Calculated properties

Sn$_{2}$GeSe$_{6}$ [P-31m], nanosheet, 2 ML; DFT-r2SCAN; electron effective mass: 0.30 m_e
Bi$_{2}$V$_{3}$ [R-3m]; MS2 (remark: doubtful: it includes the strain energy of another functional's geometry); formation energy: 0.04 eV/atom
Ga$_{7}$As$_{2}$P$_{2}$Sb$_{3}$ [P1]; r²SCAN+SOC; energy of mixing from Ga7As4Sb3 and Ga7P4Sb3 in the R3 structure: 1.198 meV/atom
MoV$_{4}$Ta [F-43m], Va$_{Ta}^{×}$ defect, 24-atom cell, chemical potentials of the pure elements; DFT-PBEsol; formation energy: 6.20 eV
hcp elemental iron, (0001) facet, 3.8 Å slab; rSCAN (remark: doubtful); work function: 5.22 eV [lab value: Fe (Im-3m): work function 4.65 eV]
B3Sb2As [Imm2], (100) surface, 3.6 Å film; SCAN (remark: doubtful: it includes the strain energy of another functional's geometry); surface energy: 1.01 J/m2
niobium(IV) sulfide [P6$_{3}$/mmc], nanosheet, 2 ML; WC; density of states within about 0.2 eV of the Fermi level: 0.824 states/eV per atom
tungsten mononitride [P6$_{3}$/mmc], Bi$_{W}$ defect (site 1 of 2), 6.25% Bi-doped; DFT-PBEsol; lattice constant a: 2.871 Å; lattice constant c: 11.61 Å; mean distance from the doped site to its 6 nearest neighbours: 2.386 Å; change in volume per atom: 3.446 %
ordered In$_{0.4}$Ga$_{0.2}$Al$_{0.4}$As [R3m]; DFT-PBEsol; volume: 24.9 Å³/atom
LaYO3 [P21/m], (010) surface, 7.6 Å film; DFT-PBE; electron affinity: 1.38 eV
rutile germanium(IV) oxide, (100) facet, 8.9 Å slab; DFT-PBEsol; surface energy: 1.05 J/m2
ordered Cd$_{0.5}$Zn$_{0.5}$Se$_{0.5}$Te$_{0.5}$ [P3m1], (11-20) facet, 4.3 Å slab; PBE+D3(BJ); theoretical smallest direct gap: 2.478 eV
ordered Hf$_{0.5}$Ti$_{0.5}$Si$_{2}$ [F222], (110) facet, 6.3 Å slab; DFT-PBEsol; ionization potential: 4.08 eV
ordered InTe$_{0.5}$Se$_{0.5}$ [Cm], nanosheet, 2 ML; HSE06@PBE (remark: doubtful); electron affinity: 4.05 eV
TaWMo [Fmm2], (010) surface, 9.1 Å film; DFT-PBE (remark: doubtful: it includes the strain energy of another functional's geometry); surface energy: 2.82 J/m2
ZnSiN2 [R3m]; MACE-MPA-0 (machine-learned potential); elastic constant C44: 68.50 GPa
W2Mo2Se3Te5 [Pm], Sb substituting for Te (site 3 of 5), 20% Sb; vdW-DF; density of states within about 0.4 eV of the Fermi level: 0.390 states/eV per atom
Li3Au [Fm-3m]; rSCAN (remark: doubtful: it includes the strain energy of another functional's geometry); formation energy: -0.39 eV/atom
WNbSe$_{4}$ [Cm], nanosheet, 2 ML; DFT (LDA); work function: 5.71 eV
ordered PbSe$_{0.6}$Te$_{0.4}$ [C2/m], (100) facet, 19.1 Å slab; DFT-PBEsol; mean distance to the nearest neighbour: 2.956 Å; distance between the film's outermost nuclei: 17.48 Å; shortest distance between two atoms: 2.773 Å
TaVSe$_{4}$ [Cmmm], (100) facet, 8.7 Å slab; DFT-PBE; surface energy: 0.21 J/m2
Hf7TaC5 [Cm]; DFT-r2SCAN (remark: doubtful: it includes the strain energy of another functional's geometry); formation energy: -0.89 eV/atom
CrTiN$_{2}$ [P4/mmm], (110) facet, 4.2 Å slab; DFT-r2SCAN (remark: doubtful); work function: 3.19 eV
2H-molybdenum(IV) telluride, nanosheet, layer count 1; DFT (LDA); electron effective mass: 0.58 m_e
ZrGe$_{2}$SiO$_{8}$ [Cmmm]; DFT-r2SCAN; volume: 9.8 Å³/atom
magnesium difluoride [Pa-3], S$_{F}$ defect, 1-in-16 replacement; DFT-PBEsol; theoretical widest gap near the Fermi level: 3.623 eV; theoretical gap between filled and empty levels: 1.109 eV [lab value: undoped MgF2 (P42/mnm): optical gap 11.8 eV (single crystal)]
IrAgTe4 [P21/c], (010) surface, 9.9 Å film; DFT (LDA); density of states within about 0.2 eV of the Fermi level: 0.310 states/eV per atom
ordered Sn$_{0.5}$Si$_{0.5}$O$_{2}$ [Cmmm], N$_{O}$ defect (4-fold site), 6.25% N-doped; mBJ; theoretical widest gap near the Fermi level: 3.734 eV; theoretical gap between filled and empty levels: 3.734 eV
rock-salt PbSe [Fm-3m], I substituting for Se, 6.25% I; DFT (LDA); lattice constant a: 6.068 Å; mean distance from the doped site to its 6 nearest neighbours: 3.202 Å; change in volume per atom: 1.872 %
carborundum [P3m1], B$_{C}$ defect (site 1 of 5), 1-in-20 replacement; DFT-PBE (remark: doubtful: it includes the strain energy of another functional's geometry); substitution energy: 2.02 eV
Hf$_{2}$CN [R-3m], S$_{N}$ defect, 1-in-7 replacement; DFT-PBE; density of states within about 0.4 eV of the Fermi level: 0.244 states/eV per atom
Sn4SSe7 [Pm], sheet, 2 layers; DFT-HSE06; theoretical band gap: 1.36 eV